monoclinic K1 Li1 S2 Sn1 (C2/m, no. 12), at 4 gigapascals; HSE06 (remark: without LO-TO splitting); highest-frequency Γ mode without LO–TO splitting 501 cm-1
tetragonal Au3 Hf2 Mg1 (P4/mmm, no. 123), at 7.5 gigapascals; PET-OMat-S (machine-learned potential) (remark: without LO-TO splitting); highest-frequency Γ mode without LO–TO splitting 264 cm-1
orthorhombic C1 N1 Ru1 Ti3 (Amm2, no. 38); PBEsol (remark: without LO-TO splitting); highest-frequency Γ mode without LO–TO splitting 771 cm-1
orthorhombic Ge3 Pb2 (Imma, no. 74); PBEsol (remark: without LO-TO splitting); highest-frequency Γ mode without LO–TO splitting 228 cm-1
triclinic S1 Sc1 Se3 Tl1 Zn1 (P1, no. 1); r2SCAN (remark: without LO-TO splitting); highest-frequency Γ mode without LO–TO splitting 338 cm-1
trigonal C2 Hf3 P1 (P-3m1, no. 164); HSE06 (remark: without LO-TO splitting); highest-frequency Γ mode without LO–TO splitting 629 cm-1
FrInO2 (I-42d), +2% uniaxial strain along [100], other dimensions held; r2SCAN (remark: without LO-TO splitting); highest-frequency Γ mode without LO–TO splitting 678 cm-1
orthorhombic Ir1 V5 (Cmmm, no. 65); SevenNet-0 (machine-learned potential) (remark: without LO-TO splitting); highest-frequency Γ mode without LO–TO splitting 232 cm-1
La5ScIn2N2 (I4/mmm); HSE06 (remark: without LO-TO splitting); highest-frequency Γ mode without LO–TO splitting 415 cm-1
trigonal Al1 As2 Ga3 P2 (P3m1, no. 156); r2SCAN (remark: without LO-TO splitting); highest-frequency Γ mode without LO–TO splitting 423 cm-1
TiAs2O6Br2 (P-3); rVV10 (remark: doubtful: the cells may differ in a second way, such as a distortion that only some of them made, so their differences needn't come from the stated change; without LO-TO splitting); highest-frequency Γ mode without LO–TO splitting 877 cm-1
CdHgSTe (Pmm2), -0.8% biaxial strain in the (001) plane; PET-MAD-S 1.6 (machine-learned potential) (remark: without LO-TO splitting); highest-frequency Γ mode without LO–TO splitting 254 cm-1